ωB97M-V//ωB97X-D3(BJ) gives gaseous IrO(EtCp)(CO) (remark: strong spin-orbit coupling is left out) a spin-state energy of the triplet with respect to the singlet of 35.6 kJ mol⁻¹.

ωB97M-V//ωB97X-D3(BJ) predicts that gaseous Ru(NH2)2Cl2 has a spin-state energy of the triplet with respect to the singlet of 33.9 kJ mol⁻¹.

PW6B95-D3(BJ)//ωB97X-D3(BJ) predicts that gaseous RuHCl2I(CO)2 has a spin-state energy of the triplet with respect to the singlet of 27.7 kJ mol⁻¹.

r²SCAN-D4//ωB97X-D3(BJ) gives gaseous RhO(CH2CHCH2)(CO)2 (remark: a species has a lower, rearranged form) a spin-state energy of the triplet with respect to the singlet of 25.2 kJ mol⁻¹.